Calculated properties

We ran DFT-LDA on AlCsS$_2$ in C2/c and found that its calculated E$_{gap}$ is 3.13 eV.